rhombohedral LiSe2V(11-20) surface (R3m, rhombohedral), 13.4 Å thick layer
functional: PBEsol
electron affinity: 4.26 eV

monoclinic ordered NiGe0.5Si0.5(001) surface (P21/m, monoclinic), 11.3 Å thick layer
functional: PBEsol
density of states within about 0.2 eV of the Fermi level: 0.429 states/eV per atom

rhombohedral As2Li4Sr (R-3m, rhombohedral)
functional: PET-OMAD-S+D3(BJ) (machine-learned potential)
shear modulus (Hill average): 37.56 GPa
Young's modulus (Hill average): 87.36 GPa
elastic constant C11: 107.0 GPa
elastic constant C12: 17.27 GPa
elastic constant C13: 11.30 GPa
elastic constant C33: 96.01 GPa

ZrNbTi6Si8 (P2/m), neutral Ti vacancy (site 4 of 4), 32-atom cell
functional: LDA
density of states within about 0.4 eV of the Fermi level: 0.637 states/eV per atom

monoclinic Cl4F2Rb2V (C2/m, monoclinic)
functional: r2SCAN
volume: 25.6 Å³ per atom

MnGa12 (Im-3), (001) surface, 11.2 Å film
functional: PBEsol
magnetic moment: 0.16 μB per atom

tetragonal Al5Rh4Ta(110) surface (P4/mmm, tetragonal), 4.2 Å thick layer
functional: r2SCAN
work function: 4.58 eV

tetragonal Al3Ni2Ta (P4/mmm, tetragonal)
functional: HISS+SOC
theoretical band gap: 0.00 eV

triclinic ordered AgTe0.25Se0.25S1.5 (P1, triclinic)
functional: TPSS
remark: doubtful: it includes the strain energy of another functional's geometry
energy of mixing from Ag2TeS3 and Ag2SeS3 in the Cc structure: 2.016 meV/atom

orthorhombic ordered AlP0.5As0.5(100) surface (Pca21, orthorhombic), 10.2 Å thick layer
functional: mTASK
theoretical band gap: 2.42 eV

tetragonal ordered CaIrGe0.5Si0.5 (P4mm, tetragonal), neutral missing Ir atom (VIr), calculated in a cell of 24 atoms
functional: r2SCAN
mean outward shift of the defect site's first shell of neighbours: -0.144 Å
largest shift of a host atom: 0.194 Å

orthorhombic BCuTi (Cmcm, orthorhombic), C replacing B (CB), 1 of 10 replaced
functional: r2SCAN+D3(BJ)-ATM
density of states within about 0.4 eV of the Fermi level: 0.271 states/eV per atom